Simulation summary

Compound; System; Theory; Remark; 200 °C forward rate constant, log10(k/s⁻¹); 300 °C forward rate constant, log10(k/s⁻¹); 400 °C forward rate constant, log10(k/s⁻¹)
dissociation step SiH(CH₃)₃(ad) → SiH(CH₃)₂(ad) + CH₃(ad) on Mo(110) precovered with 7.1 × 10¹⁴ CH₃/cm²; surface cell area 1.12 nm²; harmonic transition-state theory on RPBE//rev-vdW-DF2; "the layer rearranges into a higher form than its reference, and a lower one may exist; only an estimate, as no saddle converged; may be too fast, as any rise to the separated fragments isn't counted; the reactant is unbound in this method, so this means little"; -26.8; -20.5; -16.0